DFT results

tetragonal AgIn<sub>3</sub>As<sub>2</sub>Se<sub>2</sub> (P-4m2) was studied in PET-OMAD-S (machine-learned potential), where its elastic constant C44 equals 26.16 GPa, its Poisson's ratio (Hill average) equals 0.337, its longitudinal speed of sound in a polycrystal equals 3.703 km/s, its transverse speed of sound in a polycrystal equals 1.837 km/s and its elastic Debye temperature equals 202.6 K.
Within MACE-MPA-0 (machine-learned potential), rhombohedral LaCo<sub>2</sub>Si (R-3m) is found to have an elastic constant C44 of 17.95 GPa, a Poisson's ratio (Hill average) of 0.314, a longitudinal speed of sound in a polycrystal of 4.394 km/s, a transverse speed of sound in a polycrystal of 2.288 km/s and an elastic Debye temperature of 292.3 K.
Within MACE-MPA-0 (machine-learned potential), rhombohedral Ca<sub>2</sub>Cu<sub>3</sub>Sb (R-3m) (remark: doubtful: it relaxed to a cell whose proportions differ from the given one's by over 8%) is found to have an elastic constant C44 of 22.24 GPa, a Poisson's ratio (Hill average) of 0.315, a longitudinal speed of sound in a polycrystal of 3.658 km/s, a transverse speed of sound in a polycrystal of 1.901 km/s and an elastic Debye temperature of 232.7 K.
rhombohedral HgInSbSe (R3m) was studied in PET-OMAD-S (machine-learned potential), where its elastic constant C44 equals 14.78 GPa, its Poisson's ratio (Hill average) equals 0.330, its longitudinal speed of sound in a polycrystal equals 3.152 km/s, its transverse speed of sound in a polycrystal equals 1.588 km/s and its elastic Debye temperature equals 167.2 K.
Within r2SCAN, rhombohedral SrBiSbSnO<sub>6</sub> (R3) (remark: doubtful: the cell is unstable against strain in DFT) is found to have an elastic constant C44 of 18.04 GPa, a Poisson's ratio (Hill average) of 0.219, a longitudinal speed of sound in a polycrystal of 2.955 km/s, a transverse speed of sound in a polycrystal of 1.773 km/s and an elastic Debye temperature of 228.4 K.
Within PET-MAD-S 1.6 (machine-learned potential), tetragonal Mg<sub>5</sub>PdSn (P4/mmm) is found to have an elastic constant C44 of 38.40 GPa, a Poisson's ratio (Hill average) of 0.257, a longitudinal speed of sound in a polycrystal of 4.829 km/s, a transverse speed of sound in a polycrystal of 2.761 km/s and an elastic Debye temperature of 330.7 K.
Within SevenNet-l3i5 (machine-learned potential), tetragonal AlVGe (P4/nmm) is found to have an elastic constant C44 of 31.59 GPa, a Poisson's ratio (Hill average) of 0.380, a longitudinal speed of sound in a polycrystal of 5.975 km/s, a transverse speed of sound in a polycrystal of 2.629 km/s and an elastic Debye temperature of 354.2 K.
Within PBEsol, cubic Pb<sub>2</sub>AlNbO<sub>6</sub> (Fm-3m) is found to have an elastic constant C44 of 107.5 GPa, a Poisson's ratio (Hill average) of 0.281, a longitudinal speed of sound in a polycrystal of 5.969 km/s, a transverse speed of sound in a polycrystal of 3.297 km/s and an elastic Debye temperature of 478.1 K.
Zn4SSeTe2 (R3m) was studied in PET-OMat-S (machine-learned potential), where its elastic constant C44 equals 21.36 GPa, its Poisson's ratio (Hill average) equals 0.289, its longitudinal speed of sound in a polycrystal equals 4.027 km/s, its transverse speed of sound in a polycrystal equals 2.193 km/s and its elastic Debye temperature equals 247.0 K.
Within PET-MAD-S 1.6 (machine-learned potential), tetragonal BeZn<sub>4</sub>S<sub>5</sub> (I-4m2) is found to have an elastic constant C44 of 52.80 GPa, a Poisson's ratio (Hill average) of 0.288, a longitudinal speed of sound in a polycrystal of 5.838 km/s, a transverse speed of sound in a polycrystal of 3.185 km/s and an elastic Debye temperature of 399.9 K.
Within PBEsol, tetragonal La<sub>2</sub>Cr<sub>2</sub>O<sub>3</sub>Se<sub>2</sub> (I4/mmm) (remark: not the ground state) is found to have an elastic constant C44 of 42.81 GPa and a largest spin moment on one atom of 2.747 μB.
Within PBEsol, MgHg2ZnTe4 (R3m) is found to have an elastic constant C44 of 12.65 GPa, a Poisson's ratio (Hill average) of 0.344, a longitudinal speed of sound in a polycrystal of 3.092 km/s, a transverse speed of sound in a polycrystal of 1.509 km/s and an elastic Debye temperature of 158.1 K.
tetragonal Cs<sub>3</sub>Ag<sub>2</sub>Br (P4/mmm) was studied in SevenNet-l3i5 (machine-learned potential), where its elastic constant C44 equals 3.43 GPa, its Poisson's ratio (Hill average) equals 0.325, its longitudinal speed of sound in a polycrystal equals 2.044 km/s, its transverse speed of sound in a polycrystal equals 1.041 km/s and its elastic Debye temperature equals 97.96 K.
Within PET-OMat-S (machine-learned potential), tetragonal Mo<sub>3</sub>Pt<sub>2</sub>Cu<sub>3</sub> (P-4m2) is found to have an elastic constant C44 of 100.0 GPa, a Poisson's ratio (Hill average) of 0.351, a longitudinal speed of sound in a polycrystal of 4.848 km/s, a transverse speed of sound in a polycrystal of 2.321 km/s and an elastic Debye temperature of 319.9 K.
trigonal Al<sub>6</sub>P<sub>2</sub>AsSb<sub>3</sub> (P3m1) was studied in SevenNet-l3i5 (machine-learned potential), where its elastic constant C44 equals 23.79 GPa, its Poisson's ratio (Hill average) equals 0.309, its Vickers hardness (empirical estimate) equals 4.000 GPa, its longitudinal speed of sound in a polycrystal equals 5.176 km/s, its transverse speed of sound in a polycrystal equals 2.721 km/s and its elastic Debye temperature equals 307.1 K.
tetragonal Zn<sub>3</sub>IrAu<sub>2</sub> (P4/mmm) was studied in MACE-MPA-0 (machine-learned potential), where its elastic constant C44 equals 50.63 GPa, its Poisson's ratio (Hill average) equals 0.392, its longitudinal speed of sound in a polycrystal equals 3.576 km/s, its transverse speed of sound in a polycrystal equals 1.506 km/s and its elastic Debye temperature equals 203.9 K.